Computed values

With r2SCAN meta-GGA, we obtain for substitutional Y on the La site (Y_La) in cubic Pd₇La (Fm3̄m, #225) (substitution level 1/4) a substitution energy of -0.26 eV.
Calculations on N substituting for O (site 4 of 4) in Ba2Nb5O9 (P4/mmm) (1 in 18) with DFT (PBEsol) yield a substitution energy of 2.53 eV.
With HSE06 hybrid DFT, we obtain for substitutional Zn on the Ag site (Zn_Ag) in triclinic Ag₂Au₁₀Ca (P1̄, #2) (substitution level 1/4) a substitution energy of -0.67 eV.
Calculations on substitutional Ta on the Li site (Ta_Li) in ilmenite-type NbLiO₃ (substitution level 1/8) with HSE06 hybrid DFT (remark: doubtful: it includes the strain energy of another functional's geometry) yield a substitution energy of 2.27 eV.
Calculations on substitutional Se on the N site (Se_N) in tetragonal Hf₅BN₄ (I4/m, #87) (substitution level 1/12) with OFR2 (remark: doubtful: it includes the strain energy of another functional's geometry) yield a substitution energy of 4.33 eV.
With rev-vdW-DF2, we obtain for substitutional Bi on the Se site (Bi_Se) in trigonal W₃NbS₇Se (P3m1, #156) (substitution level 1/4) a substitution energy of 0.99 eV.
Calculations on Ge substituting for V in D022 VAl3 (I4/mmm) (1 in 9) with PET-OMat-S (machine-learned potential) yield a substitution energy of 2.51 eV.
With DFT (PBEsol), we obtain for substitutional Fe on the Li site (Fe_Li) (3-fold site) in anticotunnite Li₂O (substitution level 1/16) a substitution energy of 4.56 eV.
Calculations on substitutional S on the P site (S_P) (site 3 of 3) in tetragonal Ga₆P₅As (P4̄m2, #115) (substitution level 1/20) with DFT (PBEsol) yield a substitution energy of 0.49 eV.
Calculations on substitutional Cd on the Mg site (Cd_Mg) (14-fold site) in hexagonal Zn₃Mg₄ (P6/mmm, #191) (substitution level 1/24) with PET-OMAD-S (machine-learned potential) yield a substitution energy of -0.06 eV.
With MACE-MPA-0 (machine-learned potential), we obtain for substitutional Mg on the Ga site (Mg_Ga) in SC16 GaAs (substitution level 1/16) a substitution energy of -0.20 eV.
Calculations on substitutional As on the Te site (As_Te) in tetragonal CuNa₅O₂Te (P4/mmm, #123) (substitution level 1/4) with MACE-MPA-0 (machine-learned potential) yield a substitution energy of 1.82 eV.
With HSE06 hybrid DFT, we obtain for Ti substituting for Zn in spinel ZnGa2O4 (Fd-3m) (1 in 4) (remark: doubtful: it includes the strain energy of another functional's geometry) a substitution energy of -0.83 eV.
With rVV10, we obtain for substitutional Pd on the Cu site (Pd_Cu) in tetragonal CuTlS (P4/nmm, #129) (substitution level 1/8) a substitution energy of 0.00 eV.
With HSE06 hybrid DFT, we obtain for substitutional Mg on the Si site (Mg_Si) (site 3 of 5) in orthorhombic SiGe (Pmm2, #25) (substitution level 1/16) (remark: doubtful: it includes the strain energy of another functional's geometry) a substitution energy of 1.97 eV.
Calculations on substitutional Si on the Ge site (Si_Ge) (4-fold site) in tetragonal IrBaGe₃ (I4mm, #107) (substitution level 1/15) with PET-OMat-S (machine-learned potential) yield a substitution energy of 0.01 eV.
With OFR2, we obtain for substitutional Hf on the Ta site (Hf_Ta) (site 1 of 2) in rhombohedral Mo₃Ta₄ (R3̄m, #166) (substitution level 1/16) (remark: doubtful: it includes the strain energy of another functional's geometry) a substitution energy of 0.50 eV.
With MACE-MPA-0 (machine-learned potential), we obtain for Ru substituting for Fe (site 1 of 3) in Ti4Fe3Pd (P4/mmm) (1 in 12) a substitution energy of -0.66 eV.
Calculations on Zn substituting for Mn in MnAl12 (Im-3) (1 in 4) with DFT (PBEsol) yield a substitution energy of 2.42 eV.
Calculations on substitutional Hf on the Zr site (Hf_Zr) in trigonal Pt₂ZrSe₆ (P3̄m1, #164) (substitution level 1/4) with rev-vdW-DF2 yield a substitution energy of 0.09 eV.
Calculations on substitutional Sn on the Fe site (Sn_Fe) in tetragonal Pt₃Fe (P4/mmm, #123) (substitution level 1/8) with DFT (PBEsol) yield a substitution energy of -0.56 eV.
With r2SCAN+SOC, we obtain for substitutional N on the C site (N_C) (site 6 of 8) in monoclinic W₃Si₅C₈ (Pm, #6) (substitution level 1/16) (remark: doubtful: it includes the strain energy of another functional's geometry) a substitution energy of -1.02 eV.
With TM, we obtain for Cu substituting for Ir in Mo3Ir (Pm-3n) (1 in 8) (remark: doubtful: it includes the strain energy of another functional's geometry) a substitution energy of 0.83 eV.
Calculations on substitutional Pt on the Ni site (Pt_Ni) (next to 12 Ni) in tetragonal Ni₃Cr (P4/mmm, #123) (substitution level 1/27) with r2SCAN meta-GGA yield a substitution energy of -0.33 eV.